Simulation summary

We ran HSE06 on r²SCAN geometries on an In atom (bonded to 6 O; 3.81 Å from the defect) at an O vacancy holding one H (charge +1; as H on metal; the missing O was bonded to 4 In; nearest metals In at 2.2 Å, In at 2.3 Å, In at 2.5 Å, In at 2.5 Å and Ga at 3.5 Å) in low-density a-InGaZnO4 (ρ = 5.53 g/cm³) (remark: such values missed their lab check, which had only other elements; a learned potential made the glass) and found that its QCC C_Q for In-115 is 149 MHz. When an In atom (bonded to 5 O; 3.86 Å from the defect) at interstitial H (charge +1; as a hydroxyl; nearest metals In at 2.6 Å, Zn at 2.7 Å, In at 2.7 Å, In at 2.7 Å and In at 2.8 Å) in amorphous oxide with a metal composition of In:Ga:Zn = 2:1:2 is calculated with HSE06 on r²SCAN geometries (remark: such values missed their lab check, which had only other elements; a learned potential made the glass), the QCC C_Q for In-115 is 176 MHz. We ran HSE06 on r²SCAN geometries on an In atom (bonded to 5 O; 3.27 Å from the defect) at an O vacancy (charge +2; the missing O was bonded to 3 In and 1 Zn; nearest metals In at 2.3 Å, Zn at 2.5 Å, In at 2.7 Å, In at 3.2 Å and In at 3.3 Å) in amorphous In-Zn oxide (In:Zn = 1:2) (remark: such values missed their lab check, which had only other elements; a learned potential made the glass) and found that its QCC C_Q for In-115 is 240 MHz. When an In atom (bonded to 5 O at 2.06 to 2.24 Å) in amorphous In-Ga oxide (In:Ga = 3:1) (defect-free, quenched sample 2) is calculated with r2SCAN (remark: such values missed their lab check, which had only other elements; a learned potential made the glass), the QCC C_Q for In-115 is -145 MHz and the electric field gradient asymmetry parameter is 0.64. When an In atom (bonded to 5 O at 2.04 to 2.33 Å) in amorphous In-Ga-Zn oxide (In:Ga:Zn = 2:2:1) (defect-free, quenched sample 6) is calculated with r²SCAN with semicore states (remark: such values missed their lab check, which had only other elements; a learned potential made the glass), the QCC C_Q for In-115 is -257 MHz. When an In atom (bonded to 5 O; 3.78 Å from the defect) at an O vacancy (charge +2; the missing O was bonded to 1 Ga and 2 Zn; nearest metals Zn at 2.0 Å, Ga at 2.1 Å, Zn at 2.3 Å, In at 3.5 Å and Ga at 3.6 Å) in amorphous oxide with a metal composition of In:Ga:Zn = 4:2:3 is calculated with r2SCAN (remark: such values missed their lab check, which had only other elements; a learned potential made the glass; the sign means little, as η is near 1), the QCC C_Q for In-115 is -247 MHz and the electric field gradient asymmetry parameter is 0.93. We ran HSE06 on r²SCAN geometries on an In atom (bonded to 5 O at 2.09 to 2.17 Å) (the lower in coupling of 2 such) in non-crystalline In2O3 (defect-free, quenched sample 3) (remark: such values missed their lab check, which had only other elements; a learned potential made the glass) and found that its QCC C_Q for In-115 is 128 MHz. When an In atom (bonded to 5 O; 3.98 Å from the defect) at an O vacancy (charge 0; the missing O was bonded to 3 In; nearest metals In at 1.9 Å, In at 2.5 Å, In at 2.5 Å, In at 3.1 Å and In at 3.3 Å) in amorphous ternary oxide containing indium and zinc in a mole ratio of 5 to 1 is calculated with HSE06 on r²SCAN geometries (remark: such values missed their lab check, which had only other elements; a learned potential made the glass; it may ionize in a larger cell), the QCC C_Q for In-115 is 123 MHz.